compound; symmetry; system; method; remark; result
CNH surface species on C54-TiSi2(131) with Si and Ti in the outermost layer (axis lengths a < b < c); -; -; optB88-vdW//rev-vdW-DF2; the same calculation in rev-vdW-DF2 missed its lab check; formation energy (against CH4(g), NH3(g) and H2(g)) 1.15 eV
non-crystalline In-Ga oxide of metal composition In:Ga = 3:1; -; "In atom (bonded to 5 O; to 6 O without the defect; 2.40 Å from the defect) at interstitial H (charge +1; as a hydroxyl; nearest metals In at 2.4 Å, Ga at 2.7 Å, In at 2.7 Å, In at 2.8 Å and In at 2.9 Å)"; DFT (r2SCAN); "not checked against measurements; a learned potential made the glass; without the cell's charged background, about 0.2 eV higher per unit of positive charge; with the core hole its sign may differ"; "initial-state In 1s binding-energy shift (relative to its element's mean in the defect-free film) 0.47 eV; initial-state In 1s binding-energy shift (relative to the same atom without the defect) 0.21 eV"
F in place of one Ir atom 1.8 Å below the Ir(100) surface; -; -; RPBE on rescaled rev-vdW-DF2 geometries; "the same calculation in rev-vdW-DF2 missed its lab check on pure metals; the real surface reconstructs, unlike this one"; "substitution energy (F taken from gaseous HF minus ½ H2, Ir returned to solid Ir) 4.72 eV; segregation energy (from the like site 3.8 Å deep, negative if this site is favored) 0.06 eV"
charge-compensated Y/Ge co-doped polar orthorhombic ZrO2 (Pca2_1) with Y on 12.5% and Ge on 6.25% of cation sites and vacancies on 3.12% of O sites; -; fully relaxed, single Zr26Y4Ge2O62 SQS; r2SCAN+rVV10; the polar phase is strongly distorted; "volume per cation site 34.37 Å³; mean polar displacement of the anions from their fluorite sites 0.225 Å"
amorphous-phase Ga2O3; -; O atom (bonded to 3 Ga at 1.84 to 1.93 Å), defect-free quenched configuration #3; LAK on r2SCAN geometries; "such values missed their lab check; a learned potential made the glass"; quadrupole coupling C_Q of ¹⁷O 4.84 MHz
a free-standing (11-20) film of 10 cation layers cut from wurtzite (P63mc) ZnO; -; with 2 H2O taken up on each face per 29 Å² cell; r2SCAN+rVV10; "not checked against measurements; sensitive to the arrangement of H"; "effective coordination number in cation layer 1 (counted from the face with the higher vacuum level) 3.9; effective coordination number in cation layer 2 (counted from the face with the higher vacuum level) 4.0; effective coordination number in cation layer 3 (counted from the face with the higher vacuum level) 4.0; effective coordination number in cation layer 4 (counted from the face with the higher vacuum level) 4.0; effective coordination number in cation layer 5 (counted from the face with the higher vacuum level) 4.0; effective coordination number in cation layer 6 (counted from the face with the higher vacuum level) 4.0"
amorphous InGaZnO4; -; O atom (bonded to 1 In, 2 Ga and 1 Zn at 1.87 to 2.19 Å), defect-free, quenched sample 6; r2SCAN with semicore states; "such values missed their lab check; a learned potential made the glass; the sign means little, as η is near 1"; quadrupole coupling C_Q of ¹⁷O 2.13 MHz
splitting of a free HNC molecule into neutral NH and C fragments; -; parent molecule: hydrogen isocyanide; ωB97M-V//ωB97X-D3(BJ); not checked against measurements; bond dissociation energy at 0 K 9.13 eV
gaseous SiH3(CH2SiMe3); -; name: (trimethylsilylmethyl)silane; ωB97M-V without VV10//ωB97X-D3(BJ); not checked against measurements; mean static electronic polarizability 15.5 Å³
MoO2(ads) on O-precovered Mo(110) with an O areal density of 10.7 × 10^14 cm⁻²; -; A = 1.12 nm²; r2SCAN+rVV10//rev-vdW-DF2; "the same calculation in rev-vdW-DF2 missed its lab check on clean surfaces; the layer rearranges into a higher form than its reference, and a lower one may exist; an adsorbed state may be short-lived; the layer has a lower arrangement that the search missed"; change in adsorption energy from the clean surface (positive if weaker) 2.32 eV
diamond cubic elemental silicon; Fd-3m; Mg_i defect, charge +2, atom: Si with 4 Si at 2.34 to 2.44 Å and 1 Mg at 2.50 Å, 2.5 Å from the defect; r2SCAN ΔSCF; "such values missed their lab check; one k-point can split like atoms by about 0.3 eV; the frozen core may make Si's shifts 10 to 20% too large"; "core-level Si 2p binding-energy shift (relative to the perfect crystal) 0.99 eV; initial-state part of the Si 2p shift (relative to the perfect crystal) 1.06 eV; final-state (screening) part of the Si 2p shift (relative to the perfect crystal) -0.07 eV"
amorphous 2:2:1 indium-gallium-zinc oxide; -; "Zn atom (with a share of the trapped electrons; neighbours O at 1.95, 2.05 and 2.42 Å; nearest metal In at 2.73 Å; 3.73 Å from the defect) at interstitial H (charge -1; as a hydroxyl; nearest metals Ga at 2.3 Å, Ga at 2.8 Å, In at 2.9 Å, Zn at 2.9 Å and In at 3.3 Å)"; HSE06 on r2SCAN geometries; "such values missed their lab check; a learned potential made the glass; metals trap two of the electrons, and in HSE06 such forms are almost never as stable as charge +1; includes a lasting rearrangement of the glass"; "quadrupole coupling C_Q of ⁶⁷Zn 28.2 MHz; field-gradient asymmetry η 0.71"
Ti replacing Al at the 180° (21-30) DW in wurtzite-phase AlN; -; IDB* with kinks 2.5 u.c. apart, migration step = shift of the existing kinks, q = +1, A_wall = 82 Å² per defect; LDA on r2SCAN+rVV10 geometries; not checked against measurements; barrier for the same area of wall without the defect 0.976 eV
hafnium zirconate; Cmmm; P_O defect, at the 4g position coordinated by 1 Hf and 2 Zr atoms, mean bond length 2.10 Å; G0W0@r2SCAN + r2SCAN relaxation energies; "an unsure finite-size correction; the host's gap may be too narrow; not converged with the cell's size; not checked against measurements"; transition level above valence band (+5/+3) 3.19 eV
c-boron nitride; -; Na_B defect, q = -2, defect density 1×10²⁰ cm⁻³, RTA at 300 K, without phonon-carrier scattering; r2SCAN + T-matrix and Boltzmann transport; "this method missed its lab check on dopants that give free carriers; the defect's scattering is probably a little low"; "phonon frequency (below which 50% of the heat is carried) 6.4 THz; phonon mean free path (below which 50% of the heat is carried) 170 nm"
gaseous MoH2F2; -; name: difluorodihydridomolybdenum; ωB97M-V//ωB97X-D3(BJ); a ground state's spin is unsure; "change in the cation's energy on relaxing from the neutral's geometry (the cation is rearranged) -0.71 eV; change in the anion's energy on relaxing from the neutral's geometry -0.24 eV"
Pca2_1 HfO2 (110) slab in vacuum (8 cation layers); -; polar axis along c, 2 H2O adsorbed on each surface per 36 Å² cell; one-shot HSE06 on r2SCAN+rVV10 orbitals and geometries; the same calculation in r2SCAN+rVV10 missed its lab check; "surface energy (mean of both faces, relative to the crystal and free H2O at 0 K) 0.07 J/m2; energy change from the bare film (per H2O taken up, negative if favorable) -1.819 eV"
4-layer MoS2 with AbA BcB AbA BaB stacking; -; stacking notation starts at the bottom, capitals mark anions; rev-vdW-DF2 with spin-orbit coupling; not checked against measurements; "valence band maximum relative to the vacuum above (at Γ) -5.518 eV; share of the valence band maximum on layer 1 from the bottom 13 %; share of the valence band maximum on layer 2 from the bottom 49 %; share of the valence band maximum on layer 3 from the bottom 33 %; share of the valence band maximum on layer 4 from the bottom 6 %; conduction band minimum relative to the vacuum above (at 0.53 of the way from Γ to K) -4.562 eV"
bare Cu(111); -; Br atom (bonded to 3 Cu of the surface) of reacted SiBr4 (split into Br3Si (on Cu) and Br (on Cu)), coverage 1.14 per nm²; PBEsol ΔSCF on r2SCAN+rVV10 geometries; "not checked against measurements; other products may be lower"; core-level Br 3d5/2 binding-energy shift (relative to Br bonded to Si in gaseous SiBr4, after adding the adsorbate-free surface's work function) -2.80 eV
reactant complex of the gas-phase reaction Si(CH3)3(OCH3) + Si(OH)3(Si(OH)3) → Si(CH3)3(Si(OH)3) + Si(OH)3(OCH3); -; "singlet; second reactant: a molecular model of an oxygen vacancy, which is an Si-Si bond; surface modeled: silica"; ωB97X-D3(BJ); -; "Si-O distance (bond that the reaction forms) 3.79 Å; Si-O Mayer bond order (bond that the reaction forms) 0.00"
single Ru_Sc defect 4.8 Å beneath the Sc-terminated ScSi(010) surface; -; axes c < a < b; BEEF-vdW on rescaled rev-vdW-DF2 geometries; "the same calculation in rev-vdW-DF2 missed its lab check on pure metals; run without spin, though it may be magnetic"; substitution energy (Ru taken from solid Ru, Sc returned to solid Sc) 1.56 eV
Y–Y pair (neutral atoms, isolated); -; collision treated classically, repulsive wall only, lowest state found, as a function of relative translational energy; scalar-relativistic r2SCAN; not checked against measurements; "momentum-transfer cross section (at 100 eV) 5.02 Å²; momentum-transfer cross section (at 300 eV) 3.12 Å²; momentum-transfer cross section (at 1000 eV) 1.64 Å²; momentum-transfer cross section (at 3000 eV) 0.849 Å²"
bare W(110) slab; -; "MoOCl4 adsorbed on a full inhibitor layer of pyridine (bound by pyridine → C5H4N* + ½ H2; 4.7 per nm²), supercell area of 1.48 nm²"; rev-vdW-DF2//r2SCAN+rVV10; "not checked against measurements; the adsorbed precursor is ionized, so this holds only at about one per cell"; molecular adsorption energy (negative if bound) -2.15 eV
Cu2O(100) with a bridging OH density of 5.6 nm⁻², as a model of the native oxide on Cu; -; reaction O-H* + MoCl5 → O-MoCl4* + HCl, cell footprint 1.43 nm², gas pressure set to 10 Pa; transition-state theory on HSE06-D3(BJ)//r2SCAN+rVV10; "r2SCAN+rVV10 missed its lab check on sticking probabilities; a lower path may exist; an electron probably moves on adsorption; includes a rearrangement of the surface; its electronic state is in doubt"; "log10 of the net rate per site in s⁻¹, ignoring competing reactions (150 °C) 4.2; log10 of the net rate per site in s⁻¹, ignoring competing reactions (250 °C) 4.1; log10 of the net rate per site in s⁻¹, ignoring competing reactions (350 °C) 4.1; log10 of the net rate per site in s⁻¹, ignoring competing reactions (450 °C) 4.1"